First-principles data

Formula & Space group & Case & Theory & Remark & Result & experiment \\
\hline
Zn$_2$SeTe & R$\bar{3}$m & - & PBEsol & - & lowest optical phonon frequency at Γ (imaginary shown as negative) 43.81 1/cm & - \\
zinc-blende calcia & - & - & LDA & - & calculated direct gap E$_g$,dir 3.723 eV & CaO (NaCl type, Fm-3m): smallest direct gap = 6.88 eV (single crystal, 2 K, direct gap at X point) \\
LaTaO4 & I41/a & - & LDA & doubtful: it includes the strain energy of another functional's geometry & heat of formation -3.58 eV per atom & - \\
ZnCo$_3$Ge$_2$ & P6/mmm & - & r2SCAN & - & heat of formation -0.04 eV per atom & - \\
In$_3$GaP$_3$Sb & Cm & - & r2SCAN+D3(BJ)-ATM+SOC & - & cell volume per atom 26.1 A^3/atom & - \\
PtV2S4Se2 & C2/m & - & vdW-DF-C09 & - & DOS within ~0.2 eV of E$_F$ 0.221 states/eV per atom & - \\
CdHg$_2$ZnTe$_3$S & Cm & - & MS2 & doubtful: it includes the strain energy of another functional's geometry & energy of mixing ΔE$_{mix}$ (reference states: CdHg$_2$ZnTe$_4$ and CdHg$_2$ZnS$_4$, both in space group Cm) 24.93 meV/atom & - \\
Sn$_6$SiC & P3m1 & -0.75% biaxial strain in the (0001) plane & GFN1-xTB (tight binding) & - & cell volume per atom 26.2 A^3/atom & - \\